Q: What does r²SCAN give for silver tetrathiophosphate (100) in Pmn21 (15.1 Å thick)?
A: The electron affinity (EA) is 3.75 eV.

Task: estimate the HSE result for rock-salt potassium hydride (110) (7.9 Å thick).
Answer: calculated E_gap 3.23 eV

Task: estimate the LDA result for a neutral Al monovacancy (VAl) in AlInCdO4 in R3m (28-atom simulation cell, with respect to the elemental phases) (remark: doubtful: it includes the strain energy of another functional's geometry).
Answer: ΔEf 12.16 eV

Task: estimate the r²SCAN result for Zr replacing Ti (ZrTi) in ordered TiGa0.25Al0.75 in Pmmm (1 of 16 replaced).
Answer: density of states within about 0.4 eV of the Fermi energy 0.747 states/eV per atom